Calculated properties

According to GGA-PBE, the ThNi (010) surface [Cmcm, orthorhombic] (ISPIN = 1) has a workfunction of 2.78 eV.

At the GGA-PBE level, the ThSn2 (130) surface [Cmcm, orthorhombic] shows a workfunction of 3.72 eV.

At the GGA-PBE level, the La2AgAu (110) surface [Fm-3m, cubic] shows a workfunction of 2.85 eV.

At the r2SCAN meta-GGA level, the AcGaGe (112) surface [Imma, orthorhombic] shows a workfunction of 3.57 eV.

According to GGA-PBE, the TlTe (311) surface [Fm-3m, cubic] has a workfunction of 5.10 eV.

According to r2SCAN meta-GGA, the Ba2Pt2Ag (010) surface [Cmce, orthorhombic] has a workfunction of 2.34 eV.

At the GGA-PBE level, the YPb3 (221) surface [Pm-3m, cubic] shows a workfunction of 3.65 eV.

At the r2SCAN+rVV10 level, the B2 YRh (211) surface shows a workfunction of 3.15 eV.